DFT results

Q: What does r2SCAN give for CaMoO4 in I4_1/a (P = 16 GPa)?
A: The Voigt–Reuss–Hill shear modulus is 39.40 GPa, the E_Hill is 109.0 GPa, the single-crystal elastic constant C11 is 252.2 GPa, the single-crystal elastic constant C12 is 145.8 GPa and the single-crystal elastic constant C13 is 100.1 GPa.
Measurements on CaMoO4 (I41/a) at ambient pressure find a Young's modulus of 103 GPa, a C11 of 144.7 GPa (single crystal) and a C12 of 64.8 GPa (single crystal, 293 K). Measurements on CaMoO4 (powellite, I41/a) at ambient pressure find a shear modulus of 39.9 GPa (single crystal, 298 K, isotropic average). Measurements on CaMoO4 (tetragonal, I41/a) at ambient pressure find a C13 of 46.6 GPa (single crystal, 298 K).

Q: What does r2SCAN give for Ba2Fe2OSe2H2 in I4/mmm?
A: The magnetic moment per atom is 0.89 Bohr magnetons per atom.